Formula; System; Method; Isotropic ¹⁹F hyperfine coupling constant [MHz]; Anisotropic ¹⁹F hyperfine constant b (A∥ = a + 2b) [MHz]; net spin within the atom's Voronoi cell [electrons]
zircon-type ZrSiO4; F replacing O next to N replacing O, charge +1, spin 1/2, about Cs symmetry, nucleus: F with 1 Si at 1.66 Å and 2 Zr at 2.34 to 2.61 Å, part of the defect, 2.61 Å from the atom with the most spin; DD-PBE0 on HSE06 geometries; -12.3; 2.27; -0.001